Computed values

r²SCAN+D3(BJ) gives SnZr$_{2}$Se$_{5}$Te [Cm] an average bond length from Zr to its 6 closest atoms of 2.719 Å.

HSE06 gives TlZrS2Cl [P21/m] an average bond length from Zr to its 6 closest atoms of 2.552 Å.

PBEsol predicts that Zr2TaSe4Te2 [C2/m] has an average bond length from Zr to its 6 closest atoms of 2.735 Å.

r²SCAN+D3(BJ) gives ordered Hf$_{0.5}$Zr$_{0.25}$Ti$_{0.25}$SSe [C2/m] an average bond length from Zr to its 6 closest atoms of 2.629 Å and an average bond length from Ti to its 6 closest atoms of 2.539 Å.